First-principles data

With ωB97X-D3(BJ), we obtain for gaseous MoCp2H2 (name: bis(cyclopentadienyl)dihydridomolybdenum) a zero-point vibrational energy (ZPVE) of 5.116 eV.
Calculations on an O vacancy with added F near the interface of amorphous SiO2 on amorphous InGaZnO4 (model 2) (0.5 Å into the amorphous InGaZnO4 from interface 2) with r²SCAN (remark: one site in one model; the defect moves or rebonds away from this site; a lower structure may be missing; not checked against measurements) yield an energy change on passivation, atoms exchanged with F2 molecules, Fermi level at midgap of amorphous InGaZnO4 (negative if exothermic) of -3.25 eV and a ΔE of the reaction defect + HF → passivated defect + 1/2 H2 at EF = midgap of amorphous InGaZnO4 (ΔE < 0 exothermic) of -0.43 eV.
Calculations on the reaction AsH3(g) → AsH2* + H* (dissociative adsorption; AsH2 goes to the Si atom and H to the Ge atom) at the two atoms of one dimer (bare Si and bare Ge) on otherwise hydrogen-terminated Si(001) 2x1 surface (periodic surface cell, 2.36 nm²) with r2SCAN+rVV10 yield a ΔZPE‡ (transition state minus adsorbed state) of -0.09 eV, a ZPE correction to the apparent activation barrier, measured from the separated reactants of -0.01 eV, a ZPE contribution to the adsorption energy of the precursor state before reaction of 0.08 eV and a zero-point energy correction to the reaction energy from the separated reactants to the product of 0.06 eV.
With HSE06, we obtain for germanium at the nitrogen position in β-silicon nitride (charge +2, spin 1/2, on the N site with 3 Si at a mean 1.73 Å, about C1 symmetry, nucleus: Si with 3 N at 1.68 to 1.70 Å and 1 Ge at 2.35 Å, 2.35 Å from the atom with the most spin) (remark: this charge is never the stable one; the isotropic part lacks core polarization) a smallest-magnitude principal value of the ²⁹Si hyperfine tensor of -40.2 MHz, a middle principal silicon-29 HFC value by magnitude of -41.2 MHz and a largest-magnitude principal component of A(²⁹Si) of -94.3 MHz.
Calculations on selenium on a lattice site in c-silicon (net spin moment: 1 μB for charge +1, 0 μB for charge 0) with HSE06 (remark: such energies were too low in their lab check) yield a classical (Franck-Condon) emission energy for radiative electron capture at charge +1 of 0.22 eV, a vertical optical ionization energy, electron to the conduction band, initial charge state 0 of 0.26 eV, an Eem^vert (h⁺ capture, initial q = 0) of 0.88 eV and a vertical valence-band-to-defect transition energy, initial charge +1 of 0.92 eV.
Calculations on Si on Sb's site in zinc-blende GaSb (F-43m) (with the pure elements as reservoirs) with r2SCAN+rVV10 with HSE06 band edges (remark: an unsure finite-size correction; not checked against measurements) yield a formation energy with the Fermi level at midgap of 0.52 eV and a defect charge state q (EF at midgap) of -1 e.
With PBEsol ΔSCF on r2SCAN+rVV10 geometries, we obtain for a C atom (bonded to 2 C and O, and to Ta of the surface) of intact adsorbed acetylacetone (enol) on bare, distorted (100) surface of cubic TaN (surface concentration Γ = 0.65 nm⁻²) (remark: not checked against measurements; the thin slab distorts; the surface is metastable, as it has a lower form; the slab is probably too thin, so it may be 0.4 eV off; at best metastable, as a reacted form is lower) a core-level C 1s binding-energy shift (relative to C bonded to O and 2 C in gaseous Hacac, 1.31, 1.38 and 1.49 Å from its heavy neighbours, after adding the adsorbate-free surface's work function) of -3.56 eV.
With r2SCAN+rVV10, we obtain for atomic Cl adsorbed on hydroxylated monoclinic HfO2(-111), with 2.3 terminal OH and 2.3 bridging OH per nm² (at an adsorbate coverage of 0.76 per square nanometre) a deformation energy of the surface of 0.47 eV, an adsorbate-surface interaction energy E_int at the adsorbed geometry of -1.86 eV, a non-local van der Waals contribution to the adsorption energy of -0.16 eV, a zero-point energy change upon adsorption (ΔZPE) of 0.03 eV and a top harmonic vibrational wavenumber of the adsorbate of 257 cm^-1.
With r²SCAN, we obtain for an In atom (bonded to 6 O; 3.96 Å from the defect) at an O vacancy holding one H (charge +1; as H on metal; the missing O was bonded to 4 In and 1 Zn; nearest metals Zn at 1.9 Å, In at 2.4 Å, In at 2.6 Å, In at 2.8 Å and In at 2.8 Å) in amorphous In-Zn-O with In:Zn = 5:1 (remark: such values missed their lab check, which had only other elements; a learned potential made the glass) a ¹¹⁵In quadrupole coupling C_Q (eQV_zz/h) of -179 MHz and a ηQ of 0.19.
With rev-vdW-DF2, we obtain for SiH3F adsorbed on Si-terminated tetragonal MoSi2(112) a F–Si bond length in the adsorbate of 1.61 Å and a longest Si-H bond length in the adsorbate of 1.50 Å.
With PBE0-D3(BJ)//ωB97X-D3(BJ), we obtain for the gas-phase dissociative electron attachment e⁻ + c-C5HF7 → C5F7⁻ (SMILES FC1=[C]C(F)(F)C(F)(F)C1(F)F) + H (parent molecule: 1,3,3,4,4,5,5-heptafluorocyclopentene) (remark: not checked against measurements) a 0 K thermochemical threshold energy of 1.67 eV.
Calculations on interstitial H near the interface of amorphous Al2O3 on β-Ga2O3(-201) (0.0 Å into the β-Ga2O3 from interface 2, bonded to 1 O at charge +1, bonded to 1 Ga at charge -1) with TASK (remark: one site in one model; the H stays a proton, with its electrons on the stack's own atoms; its depth differs with its charge; the same calculation in HSE06 missed its lab check) yield a U_eff (q = 0) of -2.91 eV.
With PBE0-D3(BJ)//ωB97X-D3(BJ), we obtain for the gas-phase dissociative electron attachment e⁻ + GeMe(NH2)2 → GeMe(NH2)⁻ + NH2 (remark: not checked against measurements) a 0 K thermochemical threshold energy of 1.91 eV.
With r2SCAN+rVV10, we obtain for substitutional Ti on the N site (Ti_N) in freestanding monolayer h-BN a lowest-energy charge state for a mid-gap Fermi level of 0.00 e.
Calculations on CH3N(CH3)CHC(ads) → N(CH3)2(ads) + CHC(ads) on mixed-terminated (Al/Ni) NiAl(110) with rev-vdW-DF2 (remark: this method missed its lab check) yield an activation energy from the adsorbed reactant of 1.19 eV.
With B2GP-PLYP-D3(BJ)//ωB97X-D3(BJ), we obtain for the gas-phase dissociative electron attachment e⁻ + V(vinyl)Cl3 → VCl3 + C2H3⁻ (remark: not checked against measurements) a 0 K thermochemical threshold energy of 1.76 eV.